Computed values

compound, symmetry, system, method, remark, axial ⁹¹Zr hyperfine coupling b (A∥ = a + 2b) [MHz]
ordered Hf₀.₅Zr₀.₅O₂, "Pc, #7", "Al-W pair (AlHf–WHf), polar orthorhombic phase, Hf and Zr in alternate (001) planes, charge -1, spin 1, about C1 symmetry, nucleus: Zr with 7 O at 2.09 to 2.29 Å, 3.38 Å from the atom with the most spin", PBEsol on HSE06 geometries, hardly checked against measurements for such a metal; the isotropic part lacks core polarization, -0.61
baddeleyite (zirconium oxide), -, "Ir on the Zr site (IrZr), charge +2, spin 3/2, about C1 symmetry, nucleus: Zr with 7 O at 2.04 to 2.25 Å, 3.23 Å from the atom with the most spin", PBEsol on HSE06 geometries, hardly checked against measurements for such a metal; the isotropic part lacks core polarization, -1.19
ZrSiO4, I41/amd, "P on Si's site next to interstitial H, charge -1, spin 1/2, about C1 symmetry, nucleus: Zr with 8 O at 2.20 to 2.36 Å, with the most spin", PBEsol on HSE06 geometries, "hardly checked against measurements for such a metal; this charge is never the stable one; the orbital term is left out, and may be large; the isotropic part lacks core polarization", 18.4